Computed values

| Crystal | Space group | System | Functional | Result |
|---|---|---|---|---|
| Ta3Cu2AuZn6 | Cmmm | - | DFT (r2SCAN) | electronic DOS in a window of about ±0.4 eV centered on the Fermi energy 0.343 states/eV per atom; VRH shear modulus G 63.11 GPa; Young's modulus (Voigt–Reuss–Hill average) 166.3 GPa; excess enthalpy over a mechanical mixture of P4/mmm TaCuZn2 and P4/mmm TaAuZn2 0.621 meV per atom; ν (Hill average) 0.317; isotropic aggregate VP 4.458 km/s |
| Ba4Au3Zn | No. 25 | neutral vacancy on the Zn sublattice, 32-atom simulation cell | AM05 | electronic DOS in a window of about ±0.4 eV centered on the Fermi energy 0.677 states/eV per atom |